Simulation summary

Calculations on SrAgTeF in P4/nmm, tetragonal with HSE06 yield a volume of 23 Å³ per atom.
Calculations on Sr3InO in Pm-3m, cubic with HSE06 yield a density of states within about 0.4 eV of the Fermi level of 0.535 states/eV per atom.
With PET-OMAD-S (machine-learned potential), we obtain for Ga6Al3As5TeSb3 in P3, trigonal (two solute atoms far from each other) an interaction energy of the pair (negative for attraction) of 0.133 eV.
With r2SCAN+SOC, we obtain for the (1 0 0) surface plane of SrPd2InSi in P4/nmm, tetragonal (4.3 Å thick film) (remark: doubtful) a work function of 3.3 eV.
Calculations on Ge substituting for In (site 2 of 7) in In7P6As in R3m (1 in 21) with PBEsol yield a computed gap between filled and empty levels of 0.000 eV.
With OFR2, we obtain for the (1 0 0) surface plane of Sr2In2Al in C2/m, monoclinic (10.4 Å thick film) a work function of 3.0 eV.
With HISS, we obtain for the (100) surface of Zr2TaGe2 in P4/mbm (10.4 Å film) a computed band gap of 0.0 eV.
Calculations on ordered InSe0.75S0.25 in P1, triclinic with r2SCAN+D4 (remark: doubtful: it includes the strain energy of another functional's geometry) yield a formation energy of -0.7 eV per atom.
With optB86b-vdW, we obtain for tellurium-site bismuth in AgCuIn2Se2Te2 in C2, monoclinic (1 out of 8) (remark: doubtful) a net spin moment of the cell of 0.358 μB and a largest spin moment on one atom of 0.101 μB.
Calculations on TiNbMoAl2 in P-1, triclinic with PBEsol yield a density of states within about 0.4 eV of the Fermi level of 0.729 states/eV per atom and an energy of mixing from Ti2MoAl2 and Nb2MoAl2 in the C2/m structure of 1.772 meV/atom.
Calculations on the (0 1 0) surface plane of cobaltite (cobalt sulfarsenide) (11.0 Å thick film) with HSE06 yield an electron affinity of 4.5 eV.
Calculations on CoRu2PtNi3 in Imm2 with PET-OMat-S (machine-learned potential) yield a shear modulus (Hill average) of 104.1 GPa, a Young's modulus (Hill average) of 269.4 GPa, a highest zone-centre vibration of the computed cell of 256.5 cm⁻¹, an energy of mixing from CoPt3Ni3 and CoRu3Ni3 in the Imm2 structure of 24.22 meV/atom, a Poisson's ratio (Hill average) of 0.294 and a longitudinal speed of sound in a polycrystal of 5.436 km/s.
Calculations on the (110) surface of CrRu2Zn in P4/mmm (4.1 Å film) with PBEsol yield a surface energy of 2.5 J/m².
With PET-MAD-S 1.6 (machine-learned potential), we obtain for ordered Pb4SnS4Te0.5Se0.5 in Amm2, orthorhombic a highest zone-centre vibration of the computed cell of 249.2 cm⁻¹.
With optB88-vdW, we obtain for antimony-site lead (4-fold site) in LaIrPdSb2 in Cmme, orthorhombic (1 out of 12) (remark: doubtful: it includes the strain energy of another functional's geometry) a substitution energy of 1.0 eV.
Calculations on a neutral palladium vacancy defect (site 2 of 3) in Pd3Al in P4/mbm, tetragonal (simulation box of 32 atoms) with r²SCAN yield a density of states within about 0.4 eV of the Fermi level of 0.503 states/eV per atom.
Calculations on tin-site cobalt in cubic tin telluride (1 out of 16) with MACE-MPA-0 (machine-learned potential) yield a substitution energy of 1.8 eV.
With rVV10, we obtain for a neutral Se vacancy in C3Se2Cl4 in P21/m (36-atom cell) a computed widest gap near the Fermi level of 1.039 eV and a computed gap between filled and empty levels of 1.039 eV.
With r2SCAN+D3(BJ), we obtain for ZrTi2SnS8 in P2/m, monoclinic a lattice constant a of 6.147 Å, a lattice constant b of 3.545 Å and a lattice constant c of 11.63 Å.
With PBEsol, we obtain for the (1 1 0) surface plane of Ti2NbCo in P4/mmm, tetragonal (8.5 Å thick film) a work function of 4.2 eV.
With r2SCAN+SOC, we obtain for the (100) surface of Li2SrAsH in Cmcm (8.4 Å film) (remark: doubtful: it includes the strain energy of another functional's geometry) a surface energy of 0.7 J/m².
Calculations on the (110) surface of NiAu4Zn3 in P4/mmm (8.8 Å film) with HSE06 (remark: doubtful) yield a density of states within about 0.2 eV of the Fermi level of 0.268 states/eV per atom.
With r²SCAN, we obtain for ordered In0.8Ga0.2As0.6Sb0.4 in Cm, monoclinic a formation energy of -0.3 eV per atom.
With PBEsol, we obtain for nitrogen-site arsenic in Ag3NO3Se in R3c, rhombohedral (1 out of 4) a substitution energy of -1.1 eV.